crystal & symmetry & system & measured & method & remark & electron affinity [eV] \\
\hline
Ga2AlSb3 & P3m1 & (11-20) surface, 4.3 Å thick film & - & DFT (LDA) & - & 4.04 \\
ordered Na0.5Li0.5S & C2/m & (010) surface, 11.4 Å thick film & - & DFT-r2SCAN & - & 3.54 \\
CdI2-type HfS2 & - & nanosheet, 2L & - & DFT-HSE06 & - & 4.96 \\
SnPbSSe & - & nanosheet & - & DFT-PBE & doubtful & 3.27 \\
schiavinatoite (BNbO4) & - & (110) surface, 8.9 Å thick film & - & PW91 & - & 5.27 \\
Cd3SSeTe & P3m1 & (11-20) surface, 8.7 Å thick film & - & DFT-PBEsol & - & 4.20 \\
NaLiAl2Se4 & C2221 & (100) surface, 9.1 Å film & - & PBEsol+D3 & - & 3.50 \\
Bi2Te3 & R-3m & nanosheet, 2L & Bi2Te3 (R-3m): electron affinity 5.2 eV & PBEsol+D3 & - & 4.51 \\